Calculated properties

Crystal, Case, Theory, Remark, Segregation energy from the film's middle (negative if favorable) [eV per Be]
"m-HfO2 (-111) slab in vacuum (P21/c, 6 cation layers)", "bare, doped with 1 Be for Hf and 1 O vacancy per 44 Å² cell, dopants in the second cation layer", PBEsol on r²SCAN+rVV10 geometries, the same calculation in r2SCAN+rVV10 missed its lab check, -0.361